Calculated properties

crystal, symmetry, method, remark, vertical distance between the top and bottom atoms of a layer [angstrom], bulk interlayer spacing [angstrom], min. interlayer contact length [angstrom]
GeTeSe, Pmm2, r2SCAN+rVV10, -, 3.17, 5.90, 3.77
SrH4P2O6, P-1, r2SCAN+rVV10, -, 8.03, 7.36, 1.72
InHCl4, C2/c, r2SCAN+rVV10, "The exfoliation energy lies outside the usual range, so it may be wrong", 5.44, 8.69, 3.59
Ir2S2BrCl, Pmm2, r2SCAN+rVV10, -, 5.54, 7.63, 3.61